1. Cs2SnBrClI2 (C2/m): B1WC (remark: doubtful: it includes the strain energy of another functional's geometry) mixing enthalpy with respect to I4/mmm Cs2SnCl2I2 and I4/mmm Cs2SnBr2I2 1.513 meV per atom